DFT results

## Mo2 S8 Sn1 Ti1 in C2/m, biaxially strained by +0.8% in the (001) plane
BLYP results
average DOS within approximately ±0.4 eV of the Fermi level: 0.520 states/eV per atom

## ordered In0.5Al0.5P0.5As0.5 in R3m
PBEsol results
formation energy from the elements: -0.33 eV per atom

## ordered Cd0.25Hg0.75S0.75Se0.25 in Amm2
PBE+D3(BJ) results
remark: doubtful: it includes the strain energy of another functional's geometry
formation energy from the elements: -0.29 eV per atom

## In1 Sb1 Ti6 in P-6m2, at a pressure of 7.5 GPa
r2SCAN results
calculated energy band gap: 0.00 eV

## MgZnO2 in P3m1, +2% biaxial strain in the (0001) plane
PBE results
ΔE vs. the undeformed cell: 5.721 meV atom⁻¹
mean in-plane stress σ∥ (positive = tensile): 3.688 GPa

## O6 Pb1 Sr1 Ti1 Zr1 in Pmm2, under uniaxial strain of -1.5% in the [001] direction
LDA results
calculated smallest direct gap: 2.694 eV

## hcp Ag, biaxially strained by +2.4% in the (10-10) plane
WC results
average DOS within approximately ±0.2 eV of the Fermi level: 0.288 states/eV per atom
average vF: 13.27 10⁵ m/s

## ordered Hf0.25Ti0.75O2 in Immm
SevenNet-l3i5 (machine-learned potential) results
cell volume per atom: 11.2 Å3/atom